Simulation summary

formula; space group; system; theory; remark; result
HP2-silicon(IV) sulfide; -; Ir_{Si} (site 1 of 3), substituted fraction x = 1/12; optB88-vdW; -; "cell spin magnetic moment 1.001 μ_B; maximum site-projected spin moment 0.422 μ_B"
NbVO5; C2/m; Sn substituting for Nb, 1 in 6; DFT-r2SCAN; -; "cell spin magnetic moment 1 μ_B; maximum site-projected spin moment 0.588 μ_B"
MnS₂ (manganese disulphide); -; As_{S} in a sheet, substituted fraction x = 1/24; r2SCAN+rVV10; doubtful: the moment doesn't fit the electron count, so bands are partly filled on this k-mesh; "cell spin magnetic moment 35.25 μ_B; maximum site-projected spin moment 3.158 μ_B"
MgGa2SnN4; I-42m; V substituting for Sn, 1 in 4; DFT-PBEsol; doubtful: the moment doesn't fit the electron count, so bands are partly filled on this k-mesh; "cell spin magnetic moment 0.900 μ_B; maximum site-projected spin moment 0.770 μ_B"
orthorhombic C1 Cs1 F1 O3 Sr1; Amm2, #38; K_{Sr}, substituted fraction x = 1/4; DFT-r2SCAN; -; "cell spin magnetic moment 0.999 μ_B; maximum site-projected spin moment 0.109 μ_B"
low-temperature orthorhombic La₂NiO₄; -; Ba_{La}, doped with 25% barium; r2SCAN+rVV10; -; "cell spin magnetic moment 3 μ_B; maximum site-projected spin moment 1.476 μ_B"
monoclinic AgCNS; -; Sb_{S}, substituted fraction x = 1/8; HLE17; -; "cell spin magnetic moment 0.996 μ_B; maximum site-projected spin moment 0.302 μ_B"
CuBS2; I-42d; Re substituting for Cu, 1 in 8; DFT (LDA); doubtful: the moment doesn't fit the electron count, so bands are partly filled on this k-mesh; "cell spin magnetic moment 0.666 μ_B; maximum site-projected spin moment 0.344 μ_B"
Ca1 Cl2 O4; -; V_{Cl}× in a sheet, simulation box of 28 atoms; r2SCAN+rVV10; -; "cell spin magnetic moment 1 μ_B; maximum site-projected spin moment 0.345 μ_B"
tetragonal Ir-Co compound Ir₃Co₅; I4/mmm, #139; Cu_{Co} (next to 8 Co and 4 Ir), substituted fraction x = 1/20; DFT-r2SCAN; doubtful: two programs disagree under PBEsol; cell spin magnetic moment 47.25 μ_B
monoclinic sodium yttrium silver selenide (NaY₂AgSe₄); P2/m, #10; V_{Y}× (site 1 of 2), simulation box of 32 atoms; r2SCAN+rVV10; doubtful: the moment doesn't fit the electron count, so bands are partly filled on this k-mesh; "cell spin magnetic moment 0.813 μ_B; maximum site-projected spin moment 0.140 μ_B"
tetragonal O5 P1 Ta1; P4/nmm, #129; V_{Ta}×, simulation box of 28 atoms; r2SCAN+rVV10; -; cell spin magnetic moment 5 μ_B
beta-dinickel diphosphate; -; V_{O}× (site 3 of 3), simulation box of 33 atoms; DFT-PBEsol; not the ground state; "cell spin magnetic moment 12 μ_B; maximum site-projected spin moment 1.637 μ_B"
orthorhombic I2 O1 Sr2; Ibam, #72; S_{I}, substituted fraction x = 1/12; DFT-r2SCAN; -; "cell spin magnetic moment 1 μ_B; maximum site-projected spin moment 0.663 μ_B"
cinnabar-type cadmium(II) telluride; -; Mo_{Cd}, substituted fraction x = 1/12; DFT-r2SCAN; -; "cell spin magnetic moment 2 μ_B; maximum site-projected spin moment 1.826 μ_B"
Cd5ZnSe5Te; P3; As substituting for Se (site 2 of 3), 1 in 15; r2SCAN+D3(BJ)-ATM; doubtful: the moment doesn't fit the electron count, so bands are partly filled on this k-mesh; "cell spin magnetic moment 0.750 μ_B; maximum site-projected spin moment 0.180 μ_B"
2H-carborundum; P6₃mc, #186; H_{Si}, substituted fraction x = 1/24; PBEsol+SOC; -; "cell spin magnetic moment 1 μ_B; maximum site-projected spin moment 0.300 μ_B; largest absolute orbital contribution to an atom's magnetic moment 0.000 μ_B"
tetragonal Ba₂MnWO₆ (barium manganese tungstate); I4/mmm, #139; F_{O}, substituted fraction x = 1/18; DFT-r2SCAN; not the ground state; "cell spin magnetic moment 14 μ_B; maximum site-projected spin moment 4.297 μ_B"
trigonal calcium copper zinc phosphide (Ca₃Cu₂Zn₂P₄); P-3m1, #164; Si_{P} (3-fold site), substituted fraction x = 1/12; r2SCAN+D3(BJ)-ATM; doubtful; "cell spin magnetic moment 0.249 μ_B; maximum site-projected spin moment 0.025 μ_B"
wolframite-type scandium orthotantalate; P2/c, #13; Lu_{Ta}, doped with 25% lutetium; DFT-r2SCAN; -; "cell spin magnetic moment 2 μ_B; maximum site-projected spin moment 0.612 μ_B"
monoclinic magnesium wolframate; -; Zr_{W}, substituted fraction x = 1/4; DFT-PBEsol; -; "cell spin magnetic moment 2 μ_B; maximum site-projected spin moment 0.397 μ_B"
tetragonal CdIn₂O₄ (cadmium indium oxide); I4₁/amd, #141; Cu_{Cd}, substituted fraction x = 1/4; DFT-r2SCAN; -; "cell spin magnetic moment 1 μ_B; maximum site-projected spin moment 0.703 μ_B"
Ba3SiO5; I4/mcm; Ir substituting for Si, 1 in 4; r2SCAN+D3(BJ)-ATM; -; "cell spin magnetic moment 1 μ_B; maximum site-projected spin moment 0.410 μ_B"
tetragonal Fr1 Li1 Po2 Zn1; I-4m2, #119; Sb_{Po}, substituted fraction x = 1/10; DFT-r2SCAN; -; "cell spin magnetic moment 1 μ_B; maximum site-projected spin moment 0.312 μ_B"